{"formula": "amorphous InGaZnO_x (In/Ga/Zn molar ratio 2/1/2)", "case": "Zn atom (neighbours O at 1.85, 1.86 and 1.99 Å; nearest metal Zn at 2.86 Å; 1.99 Å from the defect) at an O vacancy (charge +2; the missing O was bonded to 3 In and 1 Zn; nearest metals Zn at 2.0 Å, In at 2.2 Å, In at 2.6 Å, Zn at 2.8 Å and In at 3.2 Å)", "xc": "HSE06 on r2SCAN geometries", "remark": "such values missed their lab check; a learned potential made the glass", "quadrupole coupling C_Q of ⁶⁷Zn [MHz]": 53.2, "field-gradient asymmetry η": 0.66}
{"formula": "amorphous indium gallium oxide with an atomic In:Ga ratio of 2:1", "case": "O atom (bonded to 1 In and 2 Ga at 1.85 to 2.14 Å), defect-free, quenched sample 3", "xc": "HSE06 on r2SCAN geometries", "remark": "such values missed their lab check; a learned potential made the glass", "quadrupole coupling C_Q of ¹⁷O [MHz]": -2.97}
{"formula": "amorphous indium zinc oxide with an atomic In:Zn ratio of 1:5", "case": "In atom (with a share of the trapped electrons; neighbours O at 2.13, 2.22, 2.29 and 2.34 Å; nearest metal Zn at 2.55 Å; 1.93 Å from the defect) at an O vacancy with one H 4.0 Å away (charge -1; as H on metal; the missing O was bonded to 4 Zn; the metals nearest to the vacant site are In at 1.9 Å, Zn at 2.0 Å, Zn at 2.0 Å, Zn at 2.0 Å and In at 3.2 Å)", "xc": "r²SCAN", "remark": "a learned potential made the glass; it may ionize in a larger cell; metals trap two of the electrons, and in HSE06 such forms are almost never as stable as charge +1", "gain of s electrons in the atom's sphere (relative to the same atom without the defect)": 0.15}
{"formula": "reaction between adsorbed Ti(CH₃)Cl₃ and adsorbed H giving adsorbed Ti(CH₃)Cl₂ and adsorbed HCl on Si-terminated C49-TiSi₂(021) (indexed with a < c < b)", "xc": "harmonic transition-state theory on RPBE//rev-vdW-DF2", "remark": "an adsorbed state has a lower form, perhaps behind a barrier; only an estimate, as no saddle converged", "log10 of the forward rate constant in s⁻¹ (200 °C, per site at unit coverages)": -3.3, "log10 of the forward rate constant in s⁻¹ (300 °C, per site at unit coverages)": -0.6, "log10 of the forward rate constant in s⁻¹ (400 °C, per site at unit coverages)": 1.4}
{"formula": "bare ZrN(100)", "case": "etch step *Zr + *NH2 + HCl(g) → *Zr-Cl + NH3(g) (HCl turning NH2 into NH3; once the site has reacted with 2 HCl), 1.36 nm² cell", "xc": "r2SCAN+rVV10", "remark": "not checked against measurements; a better way to the gas may need less", "desorption energy of the gaseous product [eV]": 1.54}
{"formula": "initially bare cubic TaN(100), then modified (added O: 5.2 per nm²)", "case": "recoil ejection of O from the surface, kick along the outward normal to the O atom, which has 2 O-Ta bonds to the surface and is outermost, 0.77 nm² cell at 0 K", "xc": "PBEsol on r2SCAN geometries", "remark": "not checked against measurements", "frozen-atom removal energy (to take neutral O far away with every atom frozen) [eV]": 8.55}
{"formula": "amorphous InGaZnO_x (In/Ga/Zn molar ratio 1/1/4)", "case": "O atom (of those within 4 Å) whose 1s level changes most at interstitial H (charge -1)", "xc": "LAK ΔSCF on r2SCAN geometries", "remark": "not checked against measurements; a learned potential made the glass; without the cell's charged background, about 0.2 eV higher per unit of positive charge; some sites include a lasting rearrangement of the glass; most sites probably have a lower form", "core-level O 1s binding-energy shift (relative to its element's mean in the defect-free film, mean over 24 sites) [eV]": -0.39, "core-level O 1s binding-energy shift (relative to its element's mean in the defect-free film, lowest of 24 sites) [eV]": -1.23, "core-level O 1s binding-energy shift (relative to its element's mean in the defect-free film, highest of 24 sites) [eV]": 0.86, "core-level O 1s binding-energy shift (relative to its element's mean in the defect-free film, mean over the 3 sites where it's bonded to 1 Ga and 3 Zn) [eV]": 0.10, "core-level O 1s binding-energy shift (relative to its element's mean in the defect-free film, mean over the 3 sites where it's bonded to 1 In, 1 Ga and 1 Zn) [eV]": -0.18}
{"formula": "monoclinic HfO₂", "sg": "P2₁/c, monoclinic", "case": "Os substituting for Hf, charge -1, spin 1/2, about C1 symmetry, nucleus: O with 3 Hf at 2.07 to 2.12 Å, 2.69 Å from the atom with the most spin", "xc": "HSE", "isotropic ¹⁷O hyperfine coupling a [MHz]": -33.5, "axial ¹⁷O hyperfine coupling b (A∥ = a + 2b) [MHz]": -7.12, "quadrupole coupling eQVzz/h of ¹⁷O [MHz]": 1.45, "field-gradient asymmetry η": 0.48, "net spin on the atom (in its Voronoi cell) [electrons]": 0.051, "net s spin on the atom (in its PAW sphere) [electrons]": 0.004}
{"formula": "diamond(111), with one H on each top C atom, after adsorbing 1.1 HF per nm²", "case": "0.88 nm² cell", "xc": "r2SCAN+rVV10", "remark": "a rebuilt layer, which a real surface needn't reach; from a provisional projection; this coverage is unstable against its neighbours, or a lower structure was missed", "mean H-C ICOHP (added H bonded to 1 C) [eV]": -10.28, "mean H-C bond order ICOBI (added H bonded to 1 C)": 0.85}
{"formula": "reaction Hf(NH3)(Cp)* → Hf(NH3)* + (Cp)* on Hf/N-terminated HfN(100)", "xc": "harmonic transition-state theory on RPBE//rev-vdW-DF2", "remark": "only an estimate, as no saddle converged", "log10 of the forward rate constant in s⁻¹ (200 °C)": -1.9, "log10 of the forward rate constant in s⁻¹ (300 °C)": 0.7, "log10 of the forward rate constant in s⁻¹ (400 °C)": 2.6, "log10 of the backward rate constant in s⁻¹ (300 °C, per site at unit coverages)": 6.6}
{"formula": "AuAl₂", "sg": "Fm3̄m, cubic", "case": "vacancy-mediated Rh diffusion, on Al's site, paired with a vacancy of Al", "xc": "r²SCAN", "remark": "not checked against measurements", "solute-vacancy binding energy (positive if they attract) [eV]": 1.32}
{"formula": "amorphous HfO₂ on an amorphous Al₂O₃ substrate", "case": "O atom (bonded to 3 Al at 1.79 to 1.91 Å; 2.5 Å from the defect's centre; 2.8 Å into the amorphous Al2O3 from the interface) at an O vacancy (charge 0; 3.1 Å into the amorphous Al2O3 from the interface) in a stack", "xc": "r2SCAN ΔSCF on HSE06 geometries", "remark": "atoms' shifts narrowly missed their lab check; one small model of the interface", "core-level O 1s binding-energy shift (relative to the same atom without the defect) [eV]": 0.07}